Simulation summary

* clean Si(100)-p(2×2) with buckled dimers, one impact of a neutral 5 eV F atom, incidence ⊥ surface, top-layer Si 1.79 Å off the incident axis, another Si 0.84 Å off it at depth 1.4 Å, slab T = 0 K, depth from the top host atom (+ below, − above): r²SCAN molecular dynamics (remark: the total energy wasn't well conserved; one trajectory, not a mean) kinetic energy of the slab (at 39.1 fs) 1.80 eV, kinetic energy of the slab (at 48.7 fs) 2.73 eV, kinetic energy of the slab (at 71.9 fs) 2.68 eV, kinetic energy of the slab (at 105.4 fs) 1.41 eV, kinetic energy of the slab (at 171.1 fs) 2.36 eV, kinetic energy of the slab (at 243.1 fs) 2.38 eV
* adsorbate-free Pt(111), one impact of a neutral 6.8 eV Xe atom, incident angle 45° (0° = normal), undeflected path 1.17 Å from one Pt and 1.94 Å from a second, both in the top layer, sample at 0 K, depths referenced to the topmost host atom, negative outward: r²SCAN molecular dynamics (remark: one trajectory, not a mean) kinetic energy of the slab (at 381.7 fs) 1.43 eV
* fluorinated monoclinic HfO2(-111) surface with 18.3 F atoms per nm², one impact of a neutral 25 eV F atom, normally incident, aimed 1.14 Å from F at height 1.0 Å and 1.30 Å from Hf at depth 0.5 Å, substrate temperature 0 K, depths relative to the highest substrate atom, negative above it: r²SCAN molecular dynamics (remark: one trajectory, not a mean) kinetic energy of the slab (at 26.7 fs) 4.25 eV, kinetic energy of the slab (at 32.2 fs) 5.29 eV, kinetic energy of the slab (at 39.6 fs) 8.49 eV, kinetic energy of the slab (at 93.7 fs) 8.93 eV, kinetic energy of the slab (at 177.8 fs) 10.21 eV, kinetic energy of the slab (at 239.6 fs) 8.69 eV
* bare W(100), one impact of a neutral 8 eV He atom, incident along the normal, on a line that passes 0.81 Å from W at the top and 1.67 Å from W 1.5 Å below the top, slab at 0 K, depths below the host's highest atom, negative above it: r²SCAN molecular dynamics (remark: one trajectory, not a mean) kinetic energy of the slab (at 0.7 fs) 0.00 eV, kinetic energy of the slab (at 4 fs) 0.00 eV, kinetic energy of the slab (at 7.3 fs) 0.00 eV, kinetic energy of the slab (at 10.7 fs) 0.00 eV, kinetic energy of the slab (at 14.6 fs) 0.09 eV, kinetic energy of the slab (at 15.3 fs) 0.14 eV
* Si0.5Ge0.5(100)-p(2×2) (clean, buckled dimers), one impact of a neutral 50 eV Ar atom, incident at 75° from the normal, on a line that passes 1.98 Å from Ge at the top and 1.95 Å from Si 0.9 Å below the top, slab at 0 K, depths below the host's highest atom, negative above it: r²SCAN molecular dynamics (remark: one trajectory, not a mean) kinetic energy of the slab (at 156.2 fs) 0.51 eV
* 1L-MoS2, one impact of a neutral 5 eV Cl atom, incident along the normal, aimed at a point 0.1 Å from the highest Mo atom, on a line that passes 1.77 Å from S at the top and 1.80 Å from S at the top, slab at 0 K, depths below the host's highest atom, negative above it: r²SCAN molecular dynamics (remark: one trajectory, not a mean) kinetic energy of the slab (at 1.3 fs) 0.00 eV, kinetic energy of the slab (at 13 fs) 0.00 eV, kinetic energy of the slab (at 24.8 fs) 0.01 eV, kinetic energy of the slab (at 40.9 fs) 0.26 eV, kinetic energy of the slab (at 47.2 fs) 0.63 eV, kinetic energy of the slab (at 75.6 fs) 1.09 eV
* initially bare Cu(111), after adding 9.1 Cl per nm², one impact of a neutral 50 eV Ar atom, incident along the normal, aimed at a point 0.1 Å from the middle of the widest gap between the top atoms, on a line that passes 0.09 Å from Cu 0.5 Å below the top and 1.39 Å from Cu 2.5 Å below the top, slab at 0 K, depths below the host's highest atom, negative above it: r²SCAN molecular dynamics (remark: the pseudopotentials make the closest collision's repulsion too high; one trajectory, not a mean) kinetic energy of the slab (at 140 fs) 14.86 eV
* amorphous SiO2 (1.4 free OH nm⁻²), one impact of a neutral 25 eV Ar atom, incident along the normal, aimed at a point 0.1 Å from the middle of the widest gap between the top atoms, on a line that passes 0.78 Å from O 3.4 Å below the top and 1.48 Å from Si 3.7 Å below the top, slab at 0 K, depths below the host's highest atom, negative above it: r²SCAN molecular dynamics (remark: the total energy wasn't well conserved; one trajectory, not a mean; a learned potential made the glass) kinetic energy of the slab (at 34.4 fs) 8.66 eV, kinetic energy of the slab (at 47.3 fs) 6.54 eV, kinetic energy of the slab (at 137.3 fs) 7.90 eV, kinetic energy of the slab (at 183.8 fs) 9.28 eV, kinetic energy of the slab (at 213.8 fs) 9.68 eV, kinetic energy of the slab (at 258.8 fs) 8.08 eV
* rearranged form of amorphous Si3N4 with F and NH, one impact of a neutral 25 eV Ar atom, incident along the normal, on a line that passes 0.33 Å from H 1.0 Å below the top and 0.78 Å from N 1.8 Å below the top, slab at 0 K, depths below the host's highest atom, negative above it: r²SCAN molecular dynamics (remark: the total energy wasn't well conserved; one trajectory, not a mean; a learned potential made the glass) kinetic energy of the slab (at 1.2 fs) 0.00 eV, kinetic energy of the slab (at 7.1 fs) 0.00 eV, kinetic energy of the slab (at 13 fs) 0.03 eV, kinetic energy of the slab (at 19.1 fs) 1.28 eV, kinetic energy of the slab (at 23.4 fs) 3.66 eV, kinetic energy of the slab (at 26.9 fs) 6.09 eV
* (0001) surface of graphite, one impact of a neutral 14 eV Ar atom, incident angle 45° (0° = normal), undeflected path 1.42 Å from one C and 0.43 Å from a second, both in the top layer, sample at 0 K, depths referenced to the topmost host atom, negative outward: r²SCAN molecular dynamics (remark: one trajectory, not a mean) kinetic energy of the slab (at 1.3 fs) 0.00 eV, kinetic energy of the slab (at 9.2 fs) 0.00 eV, kinetic energy of the slab (at 17.2 fs) 0.04 eV, kinetic energy of the slab (at 25.7 fs) 0.49 eV, kinetic energy of the slab (at 31.5 fs) 1.43 eV, kinetic energy of the slab (at 35.7 fs) 2.24 eV